First-principles data

Within mTASK, Na6 S2 Se1 (space group No. 139) is found to have a CBM effective mass of 0.39 m_0.

Within GW (G0W0 from LDA), Ba3STe2 (space group P-3m1) is found to have a computed E_g (direct) of 2.891 eV.